DFT results

## NiP$_2$Ta in P6$_3$/mmc
r²SCAN results
density: 8.97 g/cm³
cohesive energy: 5.60 eV/atom
states at Fermi level: 0.379 per eV per atom

## BaF$_5$La in R3m
r²SCAN results
density: 5.74 g/cm³
cohesive energy: 5.80 eV/atom

## HfIScTe$_4$ in Pmm2
r2SCAN+rVV10 results
computed band gap: 0.00 eV

## pyrite-type SiP2 in Pa-3
GGA-PBEsol results
product of λ and the phonons' mean square energy: 241 meV²
logarithmic mean energy of the phonons that couple: 30.9 meV